Simulation summary

Measurements on unstrained InTe (I4/mcm) find a density of 6.29 g/cm³ (298 K). With DFT-PBEsol, we obtain for NaCl-type InTe (-3.6% biaxial strain in the (001) plane) a density of 7.181 g/cm³, a mean distance to the nearest neighbour of 2.970 Å, a shortest distance from In to its first shell of neighbours of 2.970 Å, a longest distance from In to its first shell of neighbours of 3.178 Å and a strain normal to the (001) plane of 3.172 %.
With DFT-PBEsol, we obtain for AsGa2AlN4 (P-42m) a density of 5.106 g/cm³, a mean distance to the nearest neighbour of 1.949 Å, a lattice constant a of 4.605 Å, a lattice constant c of 4.561 Å and a mean distance from the As site to its 4 nearest neighbours of 2.115 Å.
Calculations on PdPtV$_{6}$ (Pm$\bar{3}$) (-1.5% biaxial strain in the (001) plane) with DFT-PBEsol yield a density of 9.582 g/cm³, a mean distance to the nearest neighbour of 2.414 Å, a shortest distance from Pd to its first shell of neighbours of 2.623 Å, a longest distance from Pd to its first shell of neighbours of 2.668 Å and a strain normal to the (001) plane of 1.062 %.
In experiments on GaP (cubic, F-43m), the density is 4.138 g/cm³ (300 K). With DFT-PBE, we obtain for B1 GaP a density of 4.870 g/cm³, a mean distance to the nearest neighbour of 2.580 Å, a lattice constant a of 5.160 Å and a shortest distance from Ga to another atom of 2.580 Å.
Calculations on CuAu-type NiPt with DFT-PBEsol yield a density of 16.42 g/cm³, a mean distance to the nearest neighbour of 2.603 Å, a lattice constant a of 2.683 Å, a lattice constant c of 3.565 Å and a mean distance from the Ni site to its 12 nearest neighbours of 2.630 Å.
With DFT-PBEsol, we obtain for C$_{2}$N$_{5}$Ti$_{7}$ (C2/m) (C2/m order with 48% unlike pairs) a density of 5.361 g/cm³, a mean distance to the nearest neighbour of 2.104 Å, a lattice constant a of 9.478 Å, a lattice constant b of 4.226 Å, a lattice constant c of 6.705 Å and a β of the conventional cell of 98.16 °.
Calculations on BiSbSe$_{3}$ (C2/m) with PBE+D3(BJ) yield a density of 6.916 g/cm³, a mean distance to the nearest neighbour of 2.844 Å, a lattice constant a of 18.98 Å, a lattice constant b of 4.082 Å, a lattice constant c of 7.088 Å and a β of the conventional cell of 97.05 °.
Calculations on CaO$_{6}$SrZr$_{2}$ (P4/mmm) with DFT-PBEsol yield a density of 4.832 g/cm³, a mean distance to the nearest neighbour of 2.224 Å, a lattice constant a of 4.117 Å, a lattice constant c of 8.233 Å and a mean distance from the Zr site to its 6 nearest neighbours of 2.059 Å.
With DFT-PBEsol, we obtain for NbO$_{8}$RuTa$_{2}$ (Cmmm) a density of 8.311 g/cm³, a mean distance to the nearest neighbour of 2.002 Å, a lattice constant a of 6.852 Å, a lattice constant b of 6.856 Å, a lattice constant c of 5.817 Å and a mean distance from the Ta site to its 6 nearest neighbours of 2.015 Å.
Calculations on CGe$_{5}$Si$_{10}$ (P1) with DFT-PBEsol yield a density of 3.525 g/cm³, a mean distance to the nearest neighbour of 2.228 Å, a lattice constant a of 6.563 Å, a lattice constant b of 7.591 Å, a lattice constant c of 7.596 Å and a mean distance from the C site to its 4 nearest neighbours of 2.030 Å.
Calculations on Hf2ZrNbO8 (Pmm2) with DFT-PBEsol yield a density of 8.621 g/cm³, a mean distance to the nearest neighbour of 2.057 Å, a lattice constant a of 3.556 Å, a lattice constant b of 3.556 Å, a lattice constant c of 10.19 Å and a mean distance from the Nb site to its 4 nearest neighbours of 2.039 Å.
Calculations on Cd$_{2}$Hg$_{2}$O$_{3}$Se (P4/mmm) with DFT-PBEsol yield a density of 9.540 g/cm³, a mean distance to the nearest neighbour of 2.282 Å, a lattice constant a of 3.664 Å, a lattice constant c of 9.763 Å and a mean distance from the Se site to its 6 nearest neighbours of 2.638 Å.